| Formula | Space group | Functional | Result |
|---|---|---|---|
| NiMnSe4 | P2/m | r²SCAN+rVV10 | elastic constant (C44) 43.7 GPa; elastic constant (C55) 11.5 GPa; elastic constant (C66) 11.1 GPa; elastic constant (C15) 0.3 GPa; elastic constant (C25) -9.1 GPa; elastic constant (C35) 8.5 GPa |
| Y2Rh2Ir3B4 | Fmmm | r2SCAN | elastic constant (C44) 90.2 GPa; elastic constant (C55) 99.8 GPa; elastic constant (C66) 106 GPa |
| AuSnF | C2 | r2SCAN | elastic constant (C11) 108 GPa; elastic constant (C12) 68.2 GPa; elastic constant (C13) 29.2 GPa; elastic constant (C22) 112 GPa; elastic constant (C23) 30.2 GPa; elastic constant (C33) 77.4 GPa |
| C3H7FeN2O2S | P-1 | r²SCAN+rVV10 | elastic constant (C44) 7.4 GPa; elastic constant (C55) 4.1 GPa; elastic constant (C66) 6.4 GPa; elastic constant (C14) 1.1 GPa; elastic constant (C15) 0.8 GPa; elastic constant (C16) -0.7 GPa |
| Hf2ON2 | P1 | r2SCAN | elastic constant (C45) 6.7 GPa; elastic constant (C46) 0.3 GPa; elastic constant (C56) 0.4 GPa |
| Ti2TaPt3 | Imma | r2SCAN | elastic constant (C44) 130 GPa; elastic constant (C55) 162 GPa; elastic constant (C66) 128 GPa |
| Co2Ru2Ir5 | P-1 | r2SCAN | elastic constant (C45) -0.9 GPa; elastic constant (C46) 42.6 GPa; elastic constant (C56) 3.1 GPa |
| BaAuS6 | P-1 | r²SCAN+rVV10 | elastic constant (C11) 101 GPa; elastic constant (C12) 8.8 GPa; elastic constant (C13) 21.5 GPa; elastic constant (C22) 67.2 GPa; elastic constant (C23) 8.9 GPa; elastic constant (C33) 39.0 GPa |
| Sr3Ag2 | R-3 | r2SCAN | elastic constant (C11) 33.0 GPa; elastic constant (C12) 13.8 GPa; elastic constant (C13) 17.0 GPa; elastic constant (C33) 43.8 GPa; elastic constant (C44) 10.6 GPa; elastic constant (C14) -2.4 GPa |
| Sc3NiRu2Sn3 | P-62m | r2SCAN | elastic constant (C11) 199 GPa; elastic constant (C12) 114 GPa; elastic constant (C13) 95.7 GPa; elastic constant (C33) 158 GPa; elastic constant (C44) 69.5 GPa |
| CoFeS4 | P21/c | r2SCAN | elastic constant (C11) 309 GPa; elastic constant (C12) 47.0 GPa; elastic constant (C13) 41.6 GPa; elastic constant (C22) 269 GPa; elastic constant (C23) 70.5 GPa; elastic constant (C33) 273 GPa |
| C8H8N2S | P-1 | r²SCAN+rVV10 | elastic constant (C24) -0.9 GPa; elastic constant (C25) 1.8 GPa; elastic constant (C26) 0.8 GPa; elastic constant (C34) -2.8 GPa; elastic constant (C35) 2.2 GPa; elastic constant (C36) -2.9 GPa |
| BaLuFe4O7 | P21 | r²SCAN+U | elastic constant (C46) -2.7 GPa |
| BaAg2VS4 | I222 | r2SCAN | elastic constant (C11) 82.3 GPa; elastic constant (C12) 38.0 GPa; elastic constant (C13) 29.4 GPa; elastic constant (C22) 52.6 GPa; elastic constant (C23) 23.8 GPa; elastic constant (C33) 58.5 GPa |
| La4Rh4O11 | Pm | r2SCAN | elastic constant (C44) 65.5 GPa; elastic constant (C55) 107 GPa; elastic constant (C66) 47.9 GPa; elastic constant (C15) -7.4 GPa; elastic constant (C25) -13.4 GPa; elastic constant (C35) -4.0 GPa |
| Y2CoTiO6 | P2_1/c | r²SCAN+U | elastic constant (C44) 111 GPa; elastic constant (C55) 79.6 GPa; elastic constant (C66) 72.2 GPa; elastic constant (C15) -0.5 GPa; elastic constant (C25) -3.0 GPa; elastic constant (C35) 7.5 GPa |
| Ca2Ir2B | Immm | r2SCAN | elastic constant (C44) 23.7 GPa; elastic constant (C55) 4.0 GPa; elastic constant (C66) 70.5 GPa |
| BiAuOS | P2_1 | r2SCAN | elastic constant (C11) 49.5 GPa; elastic constant (C12) 7.5 GPa; elastic constant (C13) 0.3 GPa; elastic constant (C22) 65.3 GPa; elastic constant (C23) 8.8 GPa; elastic constant (C33) 66.7 GPa |
| Sr2Y3Sn4 | P2_1/c | r2SCAN | elastic constant (C44) 34.9 GPa; elastic constant (C55) 38.0 GPa; elastic constant (C66) 45.1 GPa; elastic constant (C15) -3.9 GPa; elastic constant (C25) -0.1 GPa; elastic constant (C35) -1.3 GPa |
| C32H30Cu2N6O6 | P-1 | r²SCAN+rVV10 | elastic constant (C45) 2.0 GPa; elastic constant (C46) 4.1 GPa; elastic constant (C56) 1.6 GPa |
| LaMg5Ga2 | Immm | r2SCAN | elastic constant (C44) 19.5 GPa; elastic constant (C55) 51.6 GPa; elastic constant (C66) 40.3 GPa |
| BaMn(AsO4)2 | C2/m | r²SCAN+U | elastic constant (C11) 104 GPa; elastic constant (C12) 48.7 GPa; elastic constant (C13) 26.2 GPa; elastic constant (C22) 212 GPa; elastic constant (C23) 48.6 GPa; elastic constant (C33) 113 GPa |
| Ca2Pd3Pt | R-3m | r2SCAN | elastic constant (C11) 176 GPa; elastic constant (C12) 84.0 GPa; elastic constant (C13) 78.7 GPa; elastic constant (C33) 201 GPa; elastic constant (C44) 43.7 GPa; elastic constant (C14) 10.9 GPa |
| cesium bromodiiodide | Pnma | r²SCAN+rVV10 | elastic constant (C44) 6.1 GPa; elastic constant (C55) 9.1 GPa; elastic constant (C66) 5.8 GPa |
| RbGa2P5O16 | Pc | r2SCAN | elastic constant (C44) 36.2 GPa; elastic constant (C55) 35.4 GPa; elastic constant (C66) 39.2 GPa; elastic constant (C15) -1.4 GPa; elastic constant (C25) -12.8 GPa; elastic constant (C35) -16.0 GPa |
| MgFe2NbO6 | P1 | r²SCAN+U | elastic constant (C24) 7.8 GPa; elastic constant (C25) 0.4 GPa; elastic constant (C26) -0.2 GPa; elastic constant (C34) 1.5 GPa; elastic constant (C35) -10.7 GPa; elastic constant (C36) 0.0 GPa |
| ScZrPt4Ga2 | P-6m2 | r2SCAN | elastic constant (C11) 267 GPa; elastic constant (C12) 160 GPa; elastic constant (C13) 117 GPa; elastic constant (C33) 275 GPa; elastic constant (C44) 52.3 GPa |
| SrNi2Al5 | Immm | r2SCAN | elastic constant (C11) 165 GPa; elastic constant (C12) 54.3 GPa; elastic constant (C13) 34.8 GPa; elastic constant (C22) 173 GPa; elastic constant (C23) 56.6 GPa; elastic constant (C33) 133 GPa |
| ZnVO(SeO3)2 | P2_1/c | r²SCAN+U | elastic constant (C11) 125 GPa; elastic constant (C12) 5.9 GPa; elastic constant (C13) 32.4 GPa; elastic constant (C22) 118 GPa; elastic constant (C23) 12.7 GPa; elastic constant (C33) 56.7 GPa |
| MoNi | P21/m | r2SCAN | elastic constant (C44) 107 GPa; elastic constant (C55) 66.3 GPa; elastic constant (C66) 88.0 GPa; elastic constant (C15) -19.8 GPa; elastic constant (C25) -37.3 GPa; elastic constant (C35) 57.8 GPa |
| La2ZrSe5 | Pnma | r²SCAN+rVV10 | elastic constant (C44) 51.9 GPa; elastic constant (C55) 26.6 GPa; elastic constant (C66) 45.3 GPa |
| Pd6Cu2Ga | Fmmm | r2SCAN | elastic constant (C44) 94.3 GPa; elastic constant (C55) 50.8 GPa; elastic constant (C66) 92.0 GPa |